[r2SCAN meta-GGA] monoclinic CaTeO₄ (space group P2₁/c): number of electrons in occupied 5s states per Te atom = 0.7, occupied Te 5s band centre relative to the VBM = -9.53 eV, number of electrons in occupied 5p states per Te atom = 1.3, occupied Te 5p band centre relative to the VBM = -5.47 eV, number of electrons in occupied 2p states per O atom = 5.1, occupied O 2p band centre relative to the VBM = -2.29 eV
[r2SCAN meta-GGA] orthorhombic V₂WSi₆ (space group C222): number of electrons in occupied 3d states per V atom = 4.3, occupied V 3d band centre relative to E_F = -2.10 eV, number of electrons in occupied 5d states per W atom = 5.5, occupied W 5d band centre relative to E_F = -3.44 eV, number of electrons in occupied 3p states per Si atom = 2.7, occupied Si 3p band centre relative to E_F = -4.98 eV
[r2SCAN meta-GGA] orthorhombic Sr₃Ca₂Au (space group Immm): number of electrons in occupied 5d states per Au atom = 9.9, occupied Au 5d band centre relative to E_F = -5.06 eV
[r2SCAN+U] monoclinic NH₄VP₂O₇ (space group P2₁/c): number of electrons in occupied 2p states per N atom = 4.2, occupied N 2p band centre relative to the VBM = -8.54 eV, number of electrons in occupied 1s states per H atom = 0.5, occupied H 1s band centre relative to the VBM = -8.65 eV, number of electrons in occupied 3d states per V atom = 3.0, occupied V 3d band centre relative to the VBM = -2.25 eV
[r2SCAN meta-GGA] tetragonal La₅Pt₂As (space group I4/mcm): number of electrons in occupied 4s states per As atom = 1.6, occupied As 4s band centre relative to E_F = -10.77 eV, number of electrons in occupied 4p states per As atom = 3.8, occupied As 4p band centre relative to E_F = -2.83 eV
[r2SCAN+rVV10] orthorhombic La₂AuAlSe₅ (space group Cmc2₁): number of electrons in occupied 4p states per Se atom = 4.6, occupied Se 4p band centre relative to the VBM = -2.58 eV
[r2SCAN meta-GGA] orthorhombic MgInGa₁₄ (space group Amm2): number of electrons in occupied 4p states per Ga atom = 1.9, occupied Ga 4p band centre relative to E_F = -4.08 eV
[r2SCAN+U] Cs2InPuBr6 (space group P21/c): number of electrons in occupied 5f states per Pu atom = 5.3, occupied Pu 5f band centre relative to the VBM = -0.82 eV, number of electrons in occupied 4p states per Br atom = 5.5, occupied Br 4p band centre relative to the VBM = -2.22 eV
[r2SCAN meta-GGA] orthorhombic Ni₆Cu₅Sn (space group Cmmm): number of electrons in occupied 5p states per Sn atom = 3.1, occupied Sn 5p band centre relative to E_F = -4.53 eV
[r2SCAN meta-GGA] orthorhombic Zr₂TiIr₂In₃ (space group Amm2): number of electrons in occupied 5s states per In atom = 1.1, occupied In 5s band centre relative to E_F = -6.31 eV, number of electrons in occupied 5p states per In atom = 2.3, occupied In 5p band centre relative to E_F = -3.25 eV
[r2SCAN+rVV10] monoclinic K₃ThCl₇ (space group Cm): number of electrons in occupied 3p states per K atom = 6.0, occupied K 3p band centre relative to the VBM = -11.27 eV, number of electrons in occupied 6d states per Th atom = 2.0, number of electrons in occupied 5f states per Th atom = 0.6, occupied Th 5f band centre relative to the VBM = -1.11 eV, number of electrons in occupied 3p states per Cl atom = 5.6
[r2SCAN+U] monoclinic Ba₃Ce₂O₆ (space group C2/m): number of electrons in occupied 2p states per O atom = 5.0, occupied O 2p band centre relative to the VBM = -4.10 eV
[r2SCAN meta-GGA] trigonal ordered HfAs₀.₇₅P₀.₂₅ (space group P-3m1): number of electrons in occupied 3p states per P atom = 3.7, occupied P 3p band centre relative to E_F = -4.65 eV
[r2SCAN+rVV10] orthorhombic ScSe₂S (space group Cmcm): number of electrons in occupied 3d states per Sc atom = 1.7, number of electrons in occupied 4p states per Se atom = 4.2, number of electrons in occupied 3p states per S atom = 4.8, occupied S 3p band centre relative to E_F = -3.19 eV
[r2SCAN meta-GGA] orthorhombic YPdAu₂ (space group Pmmn): number of electrons in occupied 4d states per Y atom = 2.2, occupied Y 4d band centre relative to E_F = -3.09 eV, number of electrons in occupied 4d states per Pd atom = 9.4, occupied Pd 4d band centre relative to E_F = -2.79 eV, number of electrons in occupied 5d states per Au atom = 9.6, occupied Au 5d band centre relative to E_F = -4.79 eV
[r2SCAN meta-GGA] orthorhombic YCo₂B₆ (space group Immm): number of electrons in occupied 4d states per Y atom = 2.0, occupied Y 4d band centre relative to E_F = -4.51 eV, number of electrons in occupied 3d states per Co atom = 7.8, occupied Co 3d band centre relative to E_F = -2.72 eV, number of electrons in occupied 2p states per B atom = 2.6, occupied B 2p band centre relative to E_F = -5.50 eV
[r2SCAN meta-GGA] tetragonal Au₅Zn₄In (space group P4/mmm): number of electrons in occupied 5p states per In atom = 2.4, occupied In 5p band centre relative to E_F = -4.30 eV
[r2SCAN meta-GGA] Ti4TaPt5 (space group P4/mmm): number of electrons in occupied 3d states per Ti atom = 2.9, occupied Ti 3d band centre relative to E_F = -2.15 eV, number of electrons in occupied 5d states per Ta atom = 4.0, occupied Ta 5d band centre relative to E_F = -2.80 eV, number of electrons in occupied 5d states per Pt atom = 8.9, occupied Pt 5d band centre relative to E_F = -4.24 eV
[r2SCAN meta-GGA] hexagonal BaCu₃Zn₂ (space group P6/mmm): number of electrons in occupied 5p states per Ba atom = 6.0, occupied Ba 5p band centre relative to E_F = -13.67 eV, number of electrons in occupied 3d states per Cu atom = 9.8, occupied Cu 3d band centre relative to E_F = -3.06 eV, number of electrons in occupied 3d states per Zn atom = 10, occupied Zn 3d band centre relative to E_F = -7.51 eV
[r2SCAN meta-GGA] monoclinic PtGeSb (space group P2₁/c): number of electrons in occupied 5d states per Pt atom = 8.9, occupied Pt 5d band centre relative to E_F = -4.37 eV, number of electrons in occupied 4s states per Ge atom = 1.6, occupied Ge 4s band centre relative to E_F = -8.71 eV, number of electrons in occupied 4p states per Ge atom = 2.7, occupied Ge 4p band centre relative to E_F = -3.70 eV
[r2SCAN meta-GGA] rhombohedral SrPdCuZn (space group R3m): number of electrons in occupied 4d states per Pd atom = 9.6, occupied Pd 4d band centre relative to E_F = -3.10 eV, number of electrons in occupied 3d states per Cu atom = 9.8, occupied Cu 3d band centre relative to E_F = -2.92 eV, number of electrons in occupied 3d states per Zn atom = 10, occupied Zn 3d band centre relative to E_F = -7.33 eV
[r2SCAN meta-GGA] cubic SrLaB₁₂ (space group Fm-3m): number of electrons in occupied 5d states per La atom = 1.6, occupied La 5d band centre relative to E_F = -4.64 eV, number of electrons in occupied 4f states per La atom = 0.2, occupied La 4f band centre relative to E_F = -2.92 eV, number of electrons in occupied 2p states per B atom = 2.5, occupied B 2p band centre relative to E_F = -5.40 eV
[r2SCAN meta-GGA] tetragonal Bi₂ScO₄Cl (space group P4/mmm): number of electrons in occupied 2p states per O atom = 5.0, occupied O 2p band centre relative to the VBM = -2.64 eV, number of electrons in occupied 3p states per Cl atom = 5.6, occupied Cl 3p band centre relative to the VBM = -2.31 eV
[r2SCAN+rVV10] triclinic C₈H₂₄AlGe₂P (space group P-1): number of electrons in occupied 3p states per Al atom = 1.5, number of electrons in occupied 4s states per Ge atom = 1.1, occupied Ge 4s band centre relative to the VBM = -8.66 eV, number of electrons in occupied 4p states per Ge atom = 2.1, number of electrons in occupied 2p states per C atom = 3.6, occupied C 2p band centre relative to the VBM = -3.92 eV
[r2SCAN+U] cubic Y₃Al₃Cr₂O₁₂ (space group Ia-3d): number of electrons in occupied 2p states per O atom = 5.1, occupied O 2p band centre relative to the VBM = -3.26 eV
[r2SCAN meta-GGA] cubic Li₂PdIn (space group F-43m): number of electrons in occupied 4d states per Pd atom = 9.5, occupied Pd 4d band centre relative to E_F = -2.96 eV, number of electrons in occupied 5s states per In atom = 1.3, occupied In 5s band centre relative to E_F = -5.76 eV, number of electrons in occupied 5p states per In atom = 2.5, occupied In 5p band centre relative to E_F = -2.20 eV
[r2SCAN meta-GGA] Ti6FeZn5 (space group Immm): number of electrons in occupied 3d states per Ti atom = 3.1, occupied Ti 3d band centre relative to E_F = -1.70 eV, number of electrons in occupied 3d states per Fe atom = 6.8, occupied Fe 3d band centre relative to E_F = -2.30 eV, number of electrons in occupied 3d states per Zn atom = 9.9, occupied Zn 3d band centre relative to E_F = -7.46 eV
[r2SCAN meta-GGA] trigonal CsKBiF₆ (space group P-31c): number of electrons in occupied 6p states per Bi atom = 0.9, occupied Bi 6p band centre relative to the VBM = -4.76 eV, number of electrons in occupied 2p states per F atom = 5.6, occupied F 2p band centre relative to the VBM = -3.23 eV
[r2SCAN+rVV10] rhombohedral K₄Ac₃NpTe₈ (space group R-3m): number of electrons in occupied 3p states per K atom = 6.0, occupied K 3p band centre relative to the VBM = -13.87 eV, number of electrons in occupied 6d states per Ac atom = 1.9, number of electrons in occupied 5f states per Ac atom = 0.4, occupied Ac 5f band centre relative to the VBM = -2.37 eV, number of electrons in occupied 6d states per Np atom = 1.9
[r2SCAN meta-GGA] Na4U3MoN8 (space group R-3m): number of electrons in occupied 6d states per U atom = 1.9, occupied U 6d band centre relative to the VBM = -4.05 eV, number of electrons in occupied 5f states per U atom = 2.6, occupied U 5f band centre relative to the VBM = -2.18 eV, number of electrons in occupied 4d states per Mo atom = 4.3, occupied Mo 4d band centre relative to the VBM = -2.57 eV
[r2SCAN+rVV10] rhombohedral Sn₃Sb₈ (space group R-3m): number of electrons in occupied 5s states per Sn atom = 1.7, occupied Sn 5s band centre relative to E_F = -6.86 eV, number of electrons in occupied 5p states per Sn atom = 2.2, occupied Sn 5p band centre relative to E_F = -3.65 eV, number of electrons in occupied 5s states per Sb atom = 1.7, occupied Sb 5s band centre relative to E_F = -9.50 eV
[r2SCAN meta-GGA] hexagonal YMn₆Ga₂Sn₄ (space group P6/mmm): number of electrons in occupied 4p states per Ga atom = 2.7, occupied Ga 4p band centre relative to E_F = -2.82 eV, number of electrons in occupied 5s states per Sn atom = 1.5, occupied Sn 5s band centre relative to E_F = -7.41 eV, number of electrons in occupied 5p states per Sn atom = 2.9, occupied Sn 5p band centre relative to E_F = -3.23 eV